formula; case; theory; remark; lower limit of log10 of the uptake rate on TiN(100) over that on SiO2 (150 °C); lower limit of log10 of the uptake rate on TiN(100) over that on SiO2 (250 °C); lower limit of log10 of the uptake rate on TiN(100) over that on SiO2 (350 °C); upper limit of log10 of the uptake rate on TiN(100) over that on SiO2 (150 °C); upper limit of log10 of the uptake rate on TiN(100) over that on SiO2 (250 °C); upper limit of log10 of the uptake rate on TiN(100) over that on SiO2 (350 °C)
bare TiN(100) versus amorphous SiO2 with 4.1 OH per nm²; "initial uptake of RuO4 after the inhibitor ethanethiol (100 Pa; a layer with a one-molecule gap in each cell wherever it stays), precursor at 10 Pa"; transition-state theory on optB88-vdW//r2SCAN+rVV10 (no better than guessing on published processes); "r2SCAN+rVV10 missed its lab check on sticking probabilities; first steps on ideal surfaces, not a film's selectivity; one patch of a glass that a learned potential made; the limits are for a further step that takes 1 s or no time; the slab has a lower form; this approach missed its lab check on selectivity; uptake on TiN(100) is rough"; 10.1; 9.0; 8.2; 22.2; 21.1; 20.3